Hf2Mo2C3 (C2/m), (31-1) surface / r2SCAN / work function Φ 3.77 eV
cubic Zn2Pt3O8 (#212) / r2SCAN / K0 143 GPa
monoclinic Ac4SbS3 (#12) / r2SCAN / K0 68 GPa
triclinic Rb2TlP7 (#1) / r2SCAN+rVV10 / ρ 3.50 g cm⁻³ / energy above the convex hull of competing phases 33 meV atom⁻¹ / atomization energy per atom 3.21 eV atom⁻¹